First-principles data

Task: estimate the r2SCAN with spin–orbit coupling result for conduction-band electrons in YMgTl (P-62m, #189) (remark: The undoped crystal's own electrons and holes change the coefficient by 10 μV/K or more up to 10²⁰ per cm³ at 300 K, up to 10²¹ at 600 K and up to 10²¹ at 900 K, and the second set's often at heavier doping and lower temperature too. Those values hang on the overlap, and on giving electrons and holes the same relaxation time. r2SCAN can close a real gap. HSE06 gives these bands no gap).
Answer: S (900 K, doping 1e+18 cm⁻³) -27 μV/K, S (900 K, doping 1e+19 cm⁻³) -27 μV/K, S (900 K, doping 1e+20 cm⁻³) -36 μV/K and S (900 K, doping 1e+21 cm⁻³) -71 μV/K

Q: What does HSE06 with spin–orbit coupling give for holes in AgCdGaTe3 (Cm)?
A: The S (900 K, doping 1e+18 cm⁻³) is 264 μV/K, the S (900 K, doping 1e+19 cm⁻³) is 392 μV/K, the S (900 K, doping 1e+20 cm⁻³) is 215 μV/K and the S (900 K, doping 1e+21 cm⁻³) is 73 μV/K.

Q: What does r2SCAN with spin–orbit coupling give for hole-type charge carriers in Be2GeSiN4 (I-4, #82)?
A: The S (900 K, doping 1e+18 cm⁻³) is 804 μV/K, the S (900 K, doping 1e+19 cm⁻³) is 605 μV/K, the S (900 K, doping 1e+20 cm⁻³) is 408 μV/K and the S (900 K, doping 1e+21 cm⁻³) is 219 μV/K.

Q: What does r2SCAN with spin–orbit coupling give for electrons in Bi2Te3 (C2/m) (remark: The undoped crystal's own electrons and holes change the coefficient by 10 μV/K or more up to 10¹⁹ per cm³ at 300 K, up to 10¹⁹ at 600 K and up to 10²⁰ at 900 K, and the second set's often at heavier doping and lower temperature too. Those values hang on the gap, and on giving electrons and holes the same relaxation time. r2SCAN usually makes a gap too narrow. HSE06 gives these bands a gap of 0.13 eV)?
A: The S (900 K, doping 1e+18 cm⁻³) is -23 μV/K, the S (900 K, doping 1e+19 cm⁻³) is -33 μV/K, the S (900 K, doping 1e+20 cm⁻³) is -92 μV/K and the S (900 K, doping 1e+21 cm⁻³) is -53 μV/K.

Q: What does hybrid DFT (HSE06) give for electrons in Dy2O2Te (I4/mmm)?
A: The S (900 K, doping 1e+18 cm⁻³) is -708 μV/K, the S (900 K, doping 1e+19 cm⁻³) is -510 μV/K, the S (900 K, doping 1e+20 cm⁻³) is -311 μV/K and the S (900 K, doping 1e+21 cm⁻³) is -114 μV/K.

Task: estimate the HSE06 with spin–orbit coupling result for electrons in Al2MoO6 (P42/mnm).
Answer: S (900 K, doping 1e+18 cm⁻³) -668 μV/K, S (900 K, doping 1e+19 cm⁻³) -470 μV/K, S (900 K, doping 1e+20 cm⁻³) -276 μV/K and S (900 K, doping 1e+21 cm⁻³) -112 μV/K

Task: estimate the r2SCAN with spin–orbit coupling result for conduction-band electrons in Cd4Te3Se (Pmm2, #25).
Answer: S (900 K, doping 1e+18 cm⁻³) -340 μV/K and S (900 K, doping 1e+19 cm⁻³) -166 μV/K

Task: estimate the r2SCAN with spin–orbit coupling result for conduction-band electrons in SbO2F (Cc, #9).
Answer: S (900 K, doping 1e+18 cm⁻³) -546 μV/K, S (900 K, doping 1e+19 cm⁻³) -349 μV/K and S (900 K, doping 1e+20 cm⁻³) -166 μV/K

Task: estimate the HSE06 with spin–orbit coupling result for hole-type charge carriers in Y2SeS2 (Immm, #71).
Answer: S (900 K, doping 1e+18 cm⁻³) 727 μV/K, S (900 K, doping 1e+19 cm⁻³) 529 μV/K, S (900 K, doping 1e+20 cm⁻³) 334 μV/K and S (900 K, doping 1e+21 cm⁻³) 159 μV/K

Task: estimate the r2SCAN with spin–orbit coupling result for conduction-band electrons in LiMg2Tl (Fm-3m, #225) (remark: The undoped crystal's own electrons and holes change the coefficient by 10 μV/K or more up to 10²¹ per cm³ at 300 K, up to 10²¹ at 600 K and up to 10²¹ at 900 K, and the second set's often at heavier doping and lower temperature too. Those values hang on the overlap, and on giving electrons and holes the same relaxation time. r2SCAN can close a real gap. HSE06 gives these bands no gap).
Answer: S (900 K, doping 1e+18 cm⁻³) -12 μV/K, S (900 K, doping 1e+19 cm⁻³) -12 μV/K, S (900 K, doping 1e+20 cm⁻³) -13 μV/K and S (900 K, doping 1e+21 cm⁻³) -21 μV/K

Task: estimate the r2SCAN with spin–orbit coupling result for electrons in Y2CrN4 (P21/m).
Answer: S (900 K, doping 1e+18 cm⁻³) -708 μV/K, S (900 K, doping 1e+19 cm⁻³) -513 μV/K, S (900 K, doping 1e+20 cm⁻³) -316 μV/K and S (900 K, doping 1e+21 cm⁻³) -130 μV/K

Task: estimate the HSE06 with spin–orbit coupling result for conduction-band electrons in BaCu2F8 (C2, #5) (remark: The electrons are so heavy that they may hop rather than move in bands, which the calculation assumes).
Answer: S (900 K, doping 1e+18 cm⁻³) -853 μV/K, S (900 K, doping 1e+19 cm⁻³) -655 μV/K, S (900 K, doping 1e+20 cm⁻³) -456 μV/K and S (900 K, doping 1e+21 cm⁻³) -255 μV/K